Crystal, System, Functional, Remark, Enthalpy at 298 K relative to the separated reactants [kJ/mol]
gas-phase MoOF4·B(OH)(OSiH3)2 reactant adduct prior to conversion into Mo(OB(OSiH3)2)(OH)F4, singlet; second reactant: a molecular model of boron's hydroxyl; surface modeled: silica, PBE0-D3(BJ)//ωB97X-D3(BJ), not checked against measurements, -53.0
reactant complex of the gas-phase reaction Si(CH3)2(N(CH3)2)2 + HOSiH2OSiH2OH → Si(CH3)2(N(CH3)2)(OSiH2OSiH2OH) + HN(CH3)2, singlet; second reactant: a molecular model of a pair of neighbouring silanols; surface modeled: silica, PW6B95-D3(BJ)//ωB97X-D3(BJ), not checked against measurements, -52.6
product complex of the gas-phase ligand exchange MoH2Cp2 + BCl3 → MoHCp2Cl + BHCl2, spin-zero state, r2SCAN-D4//ωB97X-D3(BJ), not checked against measurements, -39.9
ligand-exchange intermediate for Rh(CH2CHCH2)3(g) + AlH3(g) → RhH(CH2CHCH2)2(g) + AlH2(CH2CHCH2)(g), "singlet spin state, old bonds retained alongside the new", PW6B95-D3(BJ)//ωB97X-D3(BJ), not checked against measurements, -107.3